Computed values

Calculations on Pt3S2Se4 (P-3m1) with r2SCAN+D3(BJ) yield a lattice constant a of 3.664 Å, a lattice constant c of 15.66 Å, a density of 8.799 g/cm³ and a mean distance to the nearest neighbour of 2.471 Å. Calculations on CaCu2O4 (Pmna) with r2SCAN meta-GGA yield a lattice constant a of 5.254 Å, a lattice constant b of 3.937 Å, a lattice constant c of 8.231 Å, a density of 4.509 g/cm³ and a mean distance to the nearest neighbour of 1.904 Å. With r2SCAN meta-GGA, we obtain for NiAs-type TiAs (P63/mmc) a lattice constant a of 3.673 Å, a lattice constant c of 6.034 Å, a density of 5.784 g/cm³, a mean distance to the nearest neighbour of 2.602 Å, a shortest distance from As to its first shell of neighbours of 2.602 Å and a longest distance from As to its first shell of neighbours of 2.602 Å. In experiments on it, a = 3.645, c = 6.109 Å (B8_1, high temperature phase). Calculations on Rh2GaB2 (I4/mmm) with r2SCAN meta-GGA yield a lattice constant a of 3.009 Å, a lattice constant c of 12.23 Å, a density of 8.913 g/cm³ and a mean distance to the nearest neighbour of 2.234 Å. Calculations on alpha-cristobalite SiO2 (P41212) with HSE06 hybrid DFT yield a lattice constant a of 5.074 Å, a lattice constant c of 7.095 Å, a density of 2.185 g/cm³, a mean distance to the nearest neighbour of 1.608 Å, a shortest distance from O to its first shell of neighbours of 1.608 Å and a longest distance from O to its first shell of neighbours of 1.609 Å. In experiments on it, a = 4.972, c = 6.922 Å (α-cristobalite) and the density is 2.26 g/cm³ (cristobalite, X-ray density, phase in fly ash sintered at 1200 C, X-ray diffraction). With r2SCAN meta-GGA, we obtain for BaMgIn3 (I-4m2) (+0.5% (001) biaxial strain) a lattice constant a of 4.863 Å, a lattice constant c of 12.57 Å, a density of 5.656 g/cm³, a mean distance to the nearest neighbour of 3.082 Å, a shortest distance from Ba to its first shell of neighbours of 3.726 Å and a longest distance from Ba to its first shell of neighbours of 3.973 Å. With r2SCAN meta-GGA, we obtain for PdPt5Ag2 (Immm) (uniaxial strain ε = +1.6% along [001]) a lattice constant a of 5.504 Å, a lattice constant b of 5.519 Å, a lattice constant c of 8.242 Å, a density of 17.21 g/cm³, a mean distance to the nearest neighbour of 2.752 Å and a shortest distance from Ag to its first shell of neighbours of 2.752 Å. With r2SCAN meta-GGA, we obtain for MoN (P63/mmc) (-2.4% (11-20) biaxial strain) a lattice constant a of 2.808 Å, a lattice constant c of 11.12 Å, a density of 9.426 g/cm³, a mean distance to the nearest neighbour of 2.119 Å, a shortest distance from Mo to its first shell of neighbours of 2.102 Å and a longest distance from Mo to its first shell of neighbours of 2.183 Å. When unstrained MoN (hexagonal) is measured, the density is 9.18 g/cm³ (theoretical (full) density). With r2SCAN meta-GGA, we obtain for WRu2Si (P4/mmm) a lattice constant a of 2.858 Å, a lattice constant c of 6.618 Å, a density of 12.72 g/cm³ and a mean distance to the nearest neighbour of 2.549 Å. Calculations on Ba2HfS2Se2 (I4/mmm) with r2SCAN meta-GGA yield a lattice constant a of 4.952 Å, a lattice constant c of 16.43 Å, a density of 5.563 g/cm³ and a mean distance to the nearest neighbour of 2.756 Å. Calculations on AlBN2 (Cm) (at 3 GPa) with r2SCAN+rVV10 yield a lattice constant a of 5.593 Å, a lattice constant b of 2.702 Å, a lattice constant c of 4.798 Å, a density of 3.101 g/cm³, a mean distance to the nearest neighbour of 1.579 Å and a shortest distance from N to its first shell of neighbours of 1.492 Å. With r2SCAN meta-GGA, we obtain for NaSrInF6 (P312) (at 10 GPa) a lattice constant a of 5.582 Å, a lattice constant c of 4.561 Å, a density of 4.579 g/cm³, a mean distance to the nearest neighbour of 2.092 Å, a shortest distance from Sr to its first shell of neighbours of 2.331 Å and a longest distance from Sr to its first shell of neighbours of 2.331 Å. Calculations on W2AlGaS8 (Cm) with r2SCAN meta-GGA yield a lattice constant a of 11.15 Å, a lattice constant b of 6.790 Å, a lattice constant c of 6.126 Å, a density of 5.208 g/cm³, a mean distance to the nearest neighbour of 2.321 Å and a β of the conventional cell of 97.55 °. Calculations on Ca3SnSe4 (Cmmm) with r2SCAN meta-GGA yield a lattice constant a of 8.478 Å, a lattice constant b of 11.97 Å, a lattice constant c of 4.223 Å, a density of 4.299 g/cm³ and a mean distance to the nearest neighbour of 2.978 Å. With r2SCAN meta-GGA, we obtain for Rh2CuAl3 (P4/mmm) a lattice constant a of 2.959 Å, a lattice constant c of 8.991 Å, a density of 7.391 g/cm³, a mean distance to the nearest neighbour of 2.570 Å and a mean distance from Rh to its 8 nearest neighbours of 2.577 Å. With r2SCAN meta-GGA, we obtain for AgAuCuVTe4 (P222) a lattice constant a of 5.998 Å, a lattice constant b of 6.144 Å, a lattice constant c of 6.405 Å, a density of 6.541 g/cm³ and a mean distance to the nearest neighbour of 2.588 Å. With r2SCAN meta-GGA, we obtain for Ti3Ta2NbMn3Ru3 (Cmm2) a lattice constant a of 4.328 Å, a lattice constant b of 12.98 Å, a lattice constant c of 6.123 Å, a density of 10.29 g/cm³ and a mean distance to the nearest neighbour of 2.626 Å. Calculations on Mg2SnPbS2Se2 (Cm) with r2SCAN meta-GGA yield a lattice constant a of 13.89 Å, a lattice constant b of 3.963 Å, a lattice constant c of 6.792 Å, a density of 5.345 g/cm³, a mean distance to the nearest neighbour of 2.681 Å and a β of the conventional cell of 97.62 °. With r2SCAN meta-GGA, we obtain for Ti3S (Cmcm) a lattice constant a of 3.342 Å, a lattice constant b of 9.342 Å, a lattice constant c of 7.687 Å, a density of 4.861 g/cm³ and a mean distance to the nearest neighbour of 2.491 Å. Calculations on Ti4CuInC2 (P-6m2) with r2SCAN meta-GGA yield a lattice constant a of 3.077 Å, a lattice constant c of 13.62 Å, a density of 5.856 g/cm³ and a mean distance to the nearest neighbour of 2.301 Å. Calculations on Mo4AlGeC2 (P-6m2) with r2SCAN meta-GGA yield a lattice constant a of 3.072 Å, a lattice constant c of 12.99 Å, a density of 7.936 g/cm³ and a mean distance to the nearest neighbour of 2.272 Å. With HSE06 hybrid DFT, we obtain for Cu2Al2SeS3 (C2) a lattice constant a of 11.88 Å, a lattice constant b of 5.406 Å, a lattice constant c of 5.421 Å, a density of 3.804 g/cm³, a mean distance to the nearest neighbour of 2.296 Å and a β of the conventional cell of 116.7 °. Calculations on HfTi4Mn (C2/m) (-3.6% (001) biaxial strain) with r2SCAN meta-GGA yield a lattice constant a of 9.247 Å, a lattice constant b of 4.314 Å, a lattice constant c of 5.563 Å, a density of 7.408 g/cm³, a mean distance to the nearest neighbour of 2.505 Å and a shortest distance from Hf to its first shell of neighbours of 2.781 Å. Calculations on In2PAs (I-42d) with r2SCAN meta-GGA yield a lattice constant a of 6.007 Å, a lattice constant c of 12.01 Å, a density of 5.144 g/cm³ and a mean distance to the nearest neighbour of 2.583 Å.